Calculated properties

DFT-r2SCAN predicts that B at an interstitial site in cubic AlSc in Pm-3m (B₂H₆ and H₂ partial pressures of 1 bar each, compound formation neglected) (remark: not checked against measurements) has a log10 of the equilibrium concentration of dissolved B in atoms per host atom at 100 °C of -6.7.